Calculations on a Hf–Be defect pair (Hf(Ga)–Be(Ga)) in beta-Ga2O3 (C2/m, No. 12) (charge +1, spin 1/2, on the Ga site with 4 O at a mean 1.84 Å and the Ga site with 6 O at a mean 2.00 Å, about C1 symmetry, nucleus: Ga with 6 O at 1.92 to 2.11 Å, 2.11 Å from the atom with the most spin) with DD-PBE0 on HSE06 geometries (remark: the isotropic part lacks core polarization) yield a ⁶⁹Ga isotropic hyperfine coupling of -45.3 MHz and an axial hyperfine coupling constant b of ⁶⁹Ga (with A∥ = a + 2b) of -0.81 MHz.
With hybrid DFT (HSE06), we obtain for Ag substituting for Ga (Ag(Ga)) in wurtzite GaN (charge 0, spin 1, about Cs symmetry, nucleus: Ga with 4 N at 1.94 to 1.95 Å, 1.94 Å from the atom with the most spin, mean of 2 alike, the lower in axial coupling's size of 2 such) (remark: the isotropic part lacks core polarization) a ⁶⁹Ga isotropic hyperfine coupling of -31.1 MHz and an axial hyperfine coupling constant b of ⁶⁹Ga (with A∥ = a + 2b) of -0.42 MHz.